Ge2Si in I4/mmm
functional: r2SCAN meta-GGA
enthalpy of formation: 0.11 eV per atom

Be3CoTi4 in R-3m
functional: r2SCAN meta-GGA
enthalpy of formation: -0.20 eV per atom

Hf2LaN4Sc in R-3m
functional: r2SCAN meta-GGA
enthalpy of formation: -1.95 eV per atom

CeNbO4 in C2/c
functional: r2SCAN meta-GGA
enthalpy of formation: -3.39 eV per atom

Zr2NbCo4Ge2Si2 in Immm
functional: r2SCAN meta-GGA
enthalpy of formation: -0.63 eV per atom

CsZr12Si12Sb8Te4 in Fmmm
functional: r2SCAN+rVV10
enthalpy of formation: -0.74 eV per atom

Os3SiTi2 in Immm
functional: r2SCAN meta-GGA
enthalpy of formation: -0.72 eV per atom

beta-ClHOZn
functional: r2SCAN meta-GGA
enthalpy of formation: -1.35 eV per atom

pyrochlore Gd2Hf2O7
functional: BEEF-vdW
enthalpy of formation: -3.54 eV per atom

AuScSi in P-6m2
functional: r2SCAN meta-GGA
enthalpy of formation: -0.80 eV per atom

AuO32Sr16Zr7 in P-1
functional: DFT (PBEsol)
enthalpy of formation: -3.01 eV per atom

Al3O6Re in R-3
functional: r2SCAN meta-GGA
enthalpy of formation: -2.70 eV per atom